Simulation summary

crystal, symmetry, method, formation energy per atom [eV/atom], experiment
tetragonal Zr6Os7Ga16, I4mm, r²SCAN, -0.40, -
trigonal CaZn2N2, P-3m1, r²SCAN+rVV10, -0.60, -
cubic ZnBe3Te4, P-43m, r²SCAN+rVV10, -0.46, -
BaCa2P2, P-3m1, r²SCAN, -1.36, -
rhombohedral Ca2InSbO6, R3, r²SCAN, -2.41, -
inverse perovskite Ti3InC, -, r²SCAN, -0.65, -
triclinic Ni5(PO4)4, P-1, r²SCAN+U, -1.89, -
cubic CoRh2O4, Fd-3m, r²SCAN+U, -1.11, -
monoclinic Sr2NdSmMn4O12, Cm, r²SCAN, -2.81, -
monoclinic CoNbTe2, P2_1/c, r²SCAN+rVV10, -0.37, -
Fe4Pt5, I4/mmm, r²SCAN, -0.25, -
cubic Zn3Ga, Pm-3m, r²SCAN, 0.07, -
chalcopyrite-type NaPN2, -, r²SCAN, -0.80, -
double perovskite Sr2AlTaO6, Fm-3m, r²SCAN, -3.37, -
tetragonal LiSiBO4, I-4, r²SCAN, -2.78, -
half-Heusler MgCuBi, -, r²SCAN, -0.15, -
zincblende GaBi, F-43m, r²SCAN+D4, 0.00, -
Cs2NaSb, Cmcm, r²SCAN+rVV10, -0.56, -
hexagonal ThPtP, P-6m2, r²SCAN, -1.49, -
hexagonal Cs2Te2, P6_3/mmc, r²SCAN+rVV10, -1.06, -
triclinic Li5Fe4Si6O20, P1, r²SCAN+U, -2.54, -
triclinic Ti15VO24, P1, HSE, -3.05, -
MgMoF6, R-3, r²SCAN+U, -3.17, -
rhombohedral ordered Ge0.125Si0.875, R3m, r²SCAN, 0.01, -
W2Al, P42/mnm, r²SCAN, -0.05, -
orthorhombic KNa2FeO3, Pnma, r²SCAN, -1.68, -
chalcopyrite ZnGeSb2, I-42d, r²SCAN, -0.06, -
trigonal Cr2Te3, P-31c, r²SCAN, -0.46, -
C40 CrSi2, P6222, r²SCAN, -0.24, formation enthalpy = -23.1 kcal/mol (298 K)
zincblende AgI, -, r²SCAN, -0.31, formation enthalpy = -14.91 kcal/mol (zinc blende (γ))
rhombohedral Li2MnV3O8, R3, HSE, -2.46, -
Hg2P2O7·2H2O, P-1, r²SCAN+rVV10, -1.51, -